First-principles data

With r2SCAN, we obtain for monoclinic SrCaGeS₄ [P2₁/m, no. 11] a bandgap pressure coefficient αP of -6.6 meV/GPa, a computed change in band gap per unit volumetric strain of 0.25 eV, a computed direct band gap deformation potential ∂Eg,dir/∂ln V of -0.92 eV and a bulk modulus of 38.2 GPa.